Computed values

formula & space group & case & method & remark & ⁶⁷Zn Fermi contact parameter a [MHz] & axial hyperfine parameter b(⁶⁷Zn) (where A∥ = a + 2b) [MHz] \\
\hline
monoclinic InGaZnO$_{4}$ & P2/m & Li atom occupying a Zn lattice site adjacent to a Ga-on-Zn antisite (Li$_\text{Zn}$–Ga$_\text{Zn}$), Ga and Zn ordered in rows, charge +1, spin 1/2, about C1 symmetry, nucleus: Zn with 4 O at 1.96 to 2.04 Å, 2.04 Å from the atom with the most spin & HSE06 & the isotropic part lacks core polarization & -13.6 & -0.71 \\